Calculated properties

At the r2SCAN level, Cl_O in a-InGaZnO<sub>4</sub> (cooling rate 3 K/ps) (at an O site originally bonded to Ga at 1.87 Å, Zn at 2.06 Å, In at 2.12 Å) (remark: a learned potential made the glass; not checked against measurements; one site in one model) shows a Fermi level, counted upwards from the conduction band minimum, at which the ion takes two electrons and parts into a neutral O vacancy and a distant ion (charge +1) of 0.84 eV.